DFT results

AM05 gives CuLiNa$_{2}$O$_{2}$ (space group No. 139) a shear modulus (Hill average) of 29.68 GPa, a Young's modulus (Hill average) of 74.56 GPa, an elastic constant C11 of 82.48 GPa, an elastic constant C12 of 21.43 GPa and an elastic constant C13 of 13.77 GPa.